First-principles data

| formula | space group | functional | result |
|---|---|---|---|
| Ni$_{5}$ZrB$_{2}$ | Immm | r2SCAN | interband part of Im ε(ω) at a photon energy of 0.5 eV 70; interband part of Im ε(ω) at a photon energy of 0.75 eV 66; interband part of Im ε(ω) at a photon energy of 1 eV 62; interband part of Im ε(ω) at a photon energy of 1.25 eV 40; interband part of Im ε(ω) at a photon energy of 1.5 eV 35; interband part of Im ε(ω) at a photon energy of 2 eV 26 |
| MoW$_{3}$Ta$_{2}$ | Cmmm | r2SCAN | interband part of Im ε(ω) at a photon energy of 0.5 eV 43; interband part of Im ε(ω) at a photon energy of 0.75 eV 33; interband part of Im ε(ω) at a photon energy of 1 eV 28; interband part of Im ε(ω) at a photon energy of 1.25 eV 30; interband part of Im ε(ω) at a photon energy of 1.5 eV 29; interband part of Im ε(ω) at a photon energy of 2 eV 20 |
| Al$_{4}$Au$_{4}$Ba | I4/m | r2SCAN | interband part of Im ε(ω) at a photon energy of 0.5 eV 31; interband part of Im ε(ω) at a photon energy of 0.75 eV 35; interband part of Im ε(ω) at a photon energy of 1 eV 33; interband part of Im ε(ω) at a photon energy of 1.25 eV 30; interband part of Im ε(ω) at a photon energy of 1.5 eV 27; interband part of Im ε(ω) at a photon energy of 2 eV 29 |
| Sn$_{2}$Au$_{2}$LaBa | P$\bar{3}$m1 | r2SCAN | interband part of Im ε(ω) at a photon energy of 0.5 eV 23; interband part of Im ε(ω) at a photon energy of 0.75 eV 24; interband part of Im ε(ω) at a photon energy of 1 eV 22; interband part of Im ε(ω) at a photon energy of 1.25 eV 31; interband part of Im ε(ω) at a photon energy of 1.5 eV 25; interband part of Im ε(ω) at a photon energy of 2 eV 10 |
| tetragonal strontium disilicide | - | r2SCAN | interband part of Im ε(ω) at a photon energy of 3 eV 9.8; interband part of Im ε(ω) at a photon energy of 5 eV 7.8 |
| Zn$_{2}$Rh$_{3}$Fe | P4/mmm | r2SCAN | interband part of Im ε(ω) at a photon energy of 3 eV 15; interband part of Im ε(ω) at a photon energy of 5 eV 5.3 |
| AgNa$_{6}$Cl$_{8}$ | Fm$\bar{3}$m | r2SCAN | interband part of Im ε(ω) at a photon energy of 0.5 eV 0.04; interband part of Im ε(ω) at a photon energy of 0.75 eV 0.00; interband part of Im ε(ω) at a photon energy of 1 eV 0.00; interband part of Im ε(ω) at a photon energy of 1.25 eV 0.24; interband part of Im ε(ω) at a photon energy of 1.5 eV 1.7; interband part of Im ε(ω) at a photon energy of 2 eV 1.5 |
| In$_{3}$AgPd$_{2}$La$_{3}$ | P$\bar{6}$2m | r2SCAN | interband part of Im ε(ω) at a photon energy of 0.5 eV 33; interband part of Im ε(ω) at a photon energy of 0.75 eV 29; interband part of Im ε(ω) at a photon energy of 1 eV 31; interband part of Im ε(ω) at a photon energy of 1.25 eV 37; interband part of Im ε(ω) at a photon energy of 1.5 eV 29; interband part of Im ε(ω) at a photon energy of 2 eV 21 |
| AgPd$_{2}$Sr | R$\bar{3}$m | r2SCAN | interband part of Im ε(ω) at a photon energy of 0.5 eV 36; interband part of Im ε(ω) at a photon energy of 0.75 eV 19; interband part of Im ε(ω) at a photon energy of 1 eV 17; interband part of Im ε(ω) at a photon energy of 1.25 eV 26; interband part of Im ε(ω) at a photon energy of 1.5 eV 24; interband part of Im ε(ω) at a photon energy of 2 eV 20 |
| Cd$_{4}$AuPdLi$_{2}$ | P4/mmm | r2SCAN | interband part of Im ε(ω) at a photon energy of 0.5 eV 43; interband part of Im ε(ω) at a photon energy of 0.75 eV 23; interband part of Im ε(ω) at a photon energy of 1 eV 22; interband part of Im ε(ω) at a photon energy of 1.25 eV 13; interband part of Im ε(ω) at a photon energy of 1.5 eV 7.3; interband part of Im ε(ω) at a photon energy of 2 eV 3.7 |
| SnGaTi$_{4}$ | C2/m | r2SCAN | interband part of Im ε(ω) at a photon energy of 3 eV 18; interband part of Im ε(ω) at a photon energy of 5 eV 9.7 |
| AlGaCo$_{2}$Fe$_{2}$Mn$_{2}$ | P$\bar{4}$m2 | r2SCAN | interband part of Im ε(ω) at a photon energy of 3 eV 19; interband part of Im ε(ω) at a photon energy of 5 eV 8.1 |
| Pt$_{6}$IrRh | P4/mmm | r2SCAN | interband part of Im ε(ω) at a photon energy of 0.5 eV 118; interband part of Im ε(ω) at a photon energy of 0.75 eV 66; interband part of Im ε(ω) at a photon energy of 1 eV 50; interband part of Im ε(ω) at a photon energy of 1.25 eV 40; interband part of Im ε(ω) at a photon energy of 1.5 eV 34; interband part of Im ε(ω) at a photon energy of 2 eV 22 |
| In$_{2}$CuPd$_{4}$Y | R$\bar{3}$m | r2SCAN | interband part of Im ε(ω) at a photon energy of 0.5 eV 52; interband part of Im ε(ω) at a photon energy of 0.75 eV 30; interband part of Im ε(ω) at a photon energy of 1 eV 22; interband part of Im ε(ω) at a photon energy of 1.25 eV 19; interband part of Im ε(ω) at a photon energy of 1.5 eV 16; interband part of Im ε(ω) at a photon energy of 2 eV 11 |
| Ti8In | I4/mmm | r2SCAN | interband part of Im ε(ω) at a photon energy of 3 eV 16; interband part of Im ε(ω) at a photon energy of 5 eV 5.2 |
| CaNiRuB2 | I-4m2 | r2SCAN | interband part of Im ε(ω) at a photon energy of 3 eV 9.3; interband part of Im ε(ω) at a photon energy of 5 eV 5.7 |